crystal	space group	theory	remark	magnetic moment [μ_B/atom]
ThAsTe	P4/nmm	r²SCAN	-	0.0
wurtzite CdS	P6₃mc	vdW-DF3-opt2	-	0.0
NaPd₂Zn₃	P6/mmm	r²SCAN	-	0.0
Heusler LuPd2Pb	Fm-3m	r²SCAN	-	0.0
cubic perovskite PbGeO₃	-	HSE06	-	0.0
CdSiSe3	I-42d	r²SCAN	-	0.0
Hg₂BO₃	C2/m	r2SCAN+rVV10	-	0.0
Na13Y3C2P2	P4/mmm	r²SCAN	-	0.0
Lu2RuCF2	Immm	r2SCAN+rVV10	-	0.0
Ca₃BiO	Pm3̄m	r²SCAN	the magnetic order is undecided	0.0
Rb₃Ca₂Cl₇	I4/mmm	r2SCAN+rVV10	-	0.0
KTa₃S₆	P6̄2m	r2SCAN+rVV10	-	0.1
Ra3BaPt2	P3m1	r²SCAN	-	0.0
Lu₂RuZn	Fm3̄m	r²SCAN	-	0.0
HfI₂Cl₂	P2/c	HSE06+D3	-	0.0
Na₂LiCoF₆	P3̄1m	r2SCAN+U	the magnetic order is undecided	0.0
Rb2AgInF6	Fm-3m	HSE06	-	0.0
Ba(SCN)₂	P4̄m2	r²SCAN	-	0.0
SnNbS2	P-6m2	PBEsol	-	0.0
LiTlTe	Pnma	r2SCAN+rVV10	-	0.0
KCu₄Sb₂	R3̄m	r²SCAN	-	0.0
Lu₆(BO₃)₄(CO₃)₂(C₂O₄)	P2₁/c	r²SCAN	-	0.0
Tl₄MoO₅	I4	r²SCAN	-	0.0
Cu₂Ga₂Te₃S	C2	r²SCAN	-	0.0
TiTc₃	Fm3̄m	PBE	-	0.0
AgMo₆Se₂S₆	R3̄	r²SCAN	-	0.0
Li3In2Sn	P-3m1	r²SCAN	-	0.0
CuSiP2	I-42d	r²SCAN	-	0.0
Ba₂SnBi₂	Imm2	PBE	-	0.0
KGa₂Sn₂	I4/mmm	r²SCAN	-	0.0
Zr₃Ir₂PtGa₃	P6̄2m	r²SCAN	-	0.0
NaLi₂PtH₃	P4/mmm	r²SCAN	-	0.0